DFT results

[PBEsol] BeCd3S4 [I-42m, no. 121]: calculated Eg (direct) = 1.624 eV
[HSE06] rocksalt zinc oxide, -1.5% uniaxial strain along [111]: electron band mass = 0.23 m₀; vs lab value: unstrained ZnO (P63mc): electron mass 0.23 m_e (single crystal, bare mass, nearly isotropic, cyclotron resonance)
[LDA] Ga4AlP5 [R3m, no. 160], +0.8% biaxial strain in the (0001) plane (remark: doubtful): electron band mass = 0.19 m₀
[PET-OMat-S (machine-learned potential)] Gd3YCd12 [P-6m2, no. 187]: Voigt–Reuss–Hill shear modulus = 20.50 GPa, Hill Young's modulus EH = 54.44 GPa, elastic constant C11 = 74.60 GPa, elastic constant C12 = 43.11 GPa, elastic constant C13 = 34.30 GPa, elastic constant C33 = 103.2 GPa
[HSE06+D3] GeClF3 [Cmc21, no. 36], at 3 GPa (remark: doubtful): reciprocal of the direction-averaged inverse hole effective mass = 3.480 m₀
[LDA] In3S4 [P-43m, no. 215]: lowest zone-center optical phonon frequency (negative if imaginary) = 60.17 cm-1
[HSE06] Be2Ge2P3Bi [C2, no. 5]: mean atomic volume = 19.5 Å³ per atom
[optPBE-vdW] C11H20N2Se3 [P1, no. 1]: calculated Eg (direct) = 1.735 eV
[PBEsol] In3Ga2P3Sb2 [Imm2, no. 44]: E_form = -0.13 eV per atom
[WC] AuPTe [Cm, no. 8], +2.4% uniaxial strain along [010], other dimensions held (remark: doubtful: the k-mesh, or the interpolation on it, may be too coarse): DOS near EF (about ±0.2 eV) = 0.308 states/eV per atom
[PBEsol] Mg2ZnCdSeTe3 [Pm, no. 6]: reciprocal of the direction-averaged inverse hole effective mass = 0.361 m₀
[PET-MAD-S 1.6 (machine-learned potential)] Ti2InN [P63/mmc, no. 194], +1.6% biaxial strain in the (10-10) plane: mean atomic volume = 14.7 Å³ per atom